## ordered Sn0.5Ge0.5 (R-3m), Si atom occupying a Sn lattice site (SiSn) (next to 4 Ge), on 1 of 16 sublattice sites
rev-vdW-DF2 results
substitutional energy: 0.29 eV

## HfIr2Zn (Fm-3m)
optB86b-vdW results
remark: doubtful: it includes the strain energy of another functional's geometry
ΔEf: -0.74 eV per atom